{"formula": "Na3GaV2O8", "sg": "C2/m", "xc": "a learned potential, on a structure that the potential relaxed and DFT didn't", "volume by a learned potential, on a structure that it relaxed and DFT didn't [Å³ per atom]": 12.34, "formation energy by a learned potential, on a structure that it relaxed and DFT didn't [eV per atom]": -2.341, "energy above rivals by a learned potential, on a structure that it relaxed and DFT didn't [meV per atom]": 14}
{"formula": "triclinic Sr7Pd8AuF48", "sg": "P-1", "xc": "a learned potential, on a structure that the potential relaxed and DFT didn't", "volume by a learned potential, on a structure that it relaxed and DFT didn't [Å³ per atom]": 14.47, "formation energy by a learned potential, on a structure that it relaxed and DFT didn't [eV per atom]": -2.235, "energy above rivals by a learned potential, on a structure that it relaxed and DFT didn't [meV per atom]": 44}